First-principles data

- a free-standing (101) film of 5 cation layers cut from tetragonal (P42/nmc) Hf0.5Zr0.5O2, indexed on a 3.6 × 3.6 × 5.2 Å cell, Hf and Zr in alternate planes, with 6 H2O taken up on each face per 45 Å² cell: LDA on r2SCAN+rVV10 geometries (remark: not checked against measurements) energy relative to the bulk monoclinic (P21/c) phase and free H2O at 0 K -326.4 meV per cation, energy of the crystal that it was cut from relative to the bulk monoclinic (P21/c) phase 84.7 meV per cation
- slab model of the monoclinic ZrO$_{2}$ (011) surface (P21/c, free-standing, 8 cation layers), with 2 adsorbed H$_{2}$O per face in a 38 Å² surface unit cell: r2SCAN+rVV10 (remark: not checked against measurements) energy relative to the bulk monoclinic (P21/c) phase and free H2O at 0 K 78.0 meV per cation
- slab model of the tetragonal HfO$_{2}$ (001) surface (P42/nmc, free-standing, 8 cation layers), indexed with a = 3.6 Å, b = 3.6 Å, c = 5.2 Å, coverage of 2 H$_{2}$O per 25 Å² on each surface: one-shot HSE06 on r2SCAN+rVV10 orbitals and geometries (remark: not checked against measurements; it may have no barrier to the lower form; only metastable) energy relative to the bulk monoclinic (P21/c) phase and free H2O at 0 K 213.0 meV per cation